First-principles data

HSE06 on r²SCAN geometries predicts that an O atom (bonded to 2 Ga and 1 Zn; 2.81 Å from the defect) at an O vacancy holding one H (charge -1; as H on metal; the missing O was bonded to 1 In, 2 Ga and 1 Zn; nearest metals Ga at 2.0 Å, Zn at 2.0 Å, Ga at 2.2 Å, In at 2.4 Å and Zn at 3.3 Å) in amorphous InGaZnO4 (remark: such values missed their lab check; a learned potential made the glass; it may ionize in a larger cell; metals trap two of the electrons, and in HSE06 such forms are almost never as stable as charge +1) has a nuclear quadrupole coupling constant C_Q of ¹⁷O of 4.59 MHz.